Computed values

formula	case	method	remark	Schottky barrier for electrons ΦBn (P away from the contact) [eV]	n-type Schottky barrier with polarisation pointing towards the interface [eV]	φBp at the interface where P points from the electrode into the film [eV]	depth of the valence-band maximum below the electrode Fermi level (P toward the interface) [eV]
shorted Hf0.5Zr0.5O2 FeCAP (Pca21 phase, (001) orientation) with RuAl(110) on both sides	8 cation planes thick, ordered alloy, CsCl-type RuAl strained to fit the film, abrupt single-domain model, polarization counted from cubic fluorite, with 1/2 O added and 1/2 H added for each outermost cation at its top interface, polarized toward the top interface	spin-polarized r2SCAN+rVV10 on geometries relaxed without spin	the same calculation in HSE06 missed its lab check	1.62	1.84	2.99	2.77
wurtzite Al0.67Sc0.33N(0001) film sandwiched between Ti-terminated TiN(111) electrodes under short-circuit conditions	8 cation layers, zigzag-chain ordered alloy, rock-salt TiN lattice-matched to the film, abrupt monodomain, interfacial electrode metal plane at the top interface substituted by Nb, polarization directed away from the top interface	RPBE on r2SCAN+rVV10 geometries	the same calculation in HSE06 missed its lab check; the electrode is strained by up to 5.6%	0.63	1.60	2.42	1.45